At the r²SCAN shifted to the HSE06 gap level, trigonal LaZrSbO6 in No. 149 shows an absorption threshold for vertical transitions at α = 1 μm⁻¹ of 5.56 eV, a theoretical absorption threshold measured from the band-gap energy of 0.48 eV, an absorption threshold for vertical transitions at α = 10 μm⁻¹ of 5.95 eV, a coefficient of direct absorption for 589 nm light of 0.00 per μm and an ideal PCE at 0.5 μm absorber thickness (direct transitions only) of 0.0 %.